{"formula": "amorphous InGaZnO4 of low density (5.24 g/cm³)", "case": "O atom (bonded to 2 Ga and 1 Zn; 2.57 Å from the defect) at interstitial H (charge -1; as a hydroxyl; nearest metals Ga at 2.4 Å, Zn at 2.5 Å, Ga at 2.6 Å, Zn at 2.6 Å and Zn at 3.0 Å)", "xc": "r2SCAN meta-GGA", "remark": "such values missed their lab check; a learned potential made the glass; metals trap two of the electrons, and in HSE06 such forms are almost never as stable as charge +1; includes a lasting rearrangement of the glass", "¹⁷O quadrupole coupling C_Q (eQV_zz/h) [MHz]": 4.68, "η (EFG)": 0.72}